r2SCAN molecular dynamics gives the recoil ejection of CH3 from the surface of α-cristobalite SiO2(101) with 2.4 OSiMe3 and 2.4 OH per nm² (5.055 eV of recoil energy imparted along the outward normal to the entire CH3 moiety, attached via 1 C–Si bond with its C lying 1.00 Å beneath the topmost atom, 1.63 nm² simulation cell, 0 K, single run) a local moment μ(CH3) (within atomic spheres, t = 108.26 fs) of 0.45 μB.